Compound & Space group & Method & Remark & Result \\
\hline
Pt5Ga3 & Cmmm & r2SCAN & - & plasma frequency 4.90 eV; Fermi-surface rms average of vF 6.59 ×10⁵ m/s; resistivity–mean free path product (ρλ) 14.6 ×10⁻¹⁶ Ω m²; ħω_p,min 3.43 eV; ωp,max 5.93 eV; electrical resistivity times electron mean free path (ρ·λ) for transport along the best axis 10.2 ×10⁻¹⁶ Ω m² \\
Ca4ZrPd5 & P4/mmm & r2SCAN & - & shear modulus of elasticity 27.9 GPa; tensile modulus 73.8 GPa; Poisson's ratio 0.33; mass per unit volume 6.18 g/cc; modulus of hydrostatic compression 70.5 GPa; universal anisotropy index A^U 0.19 \\
Sc4Ni2IrZn & R-3m & r2SCAN & metallic, and in good metals electrons carry most of the heat & Pugh ratio (K/G) 2.24; longitudinal sound velocity 5.19 km/s; transverse sound velocity 2.74 km/s; average speed of sound 3.07 km/s; Debye temperature 358 K; κph,min 0.91 W m⁻¹ K⁻¹ \\
Nb6Mo5Ge & Immm & r2SCAN & - & intensity reflection coefficient at 450 nm 57 %; intensity reflection coefficient at 550 nm 61 %; intensity reflection coefficient at 633 nm 62 %; intensity reflection coefficient at 650 nm 63 % \\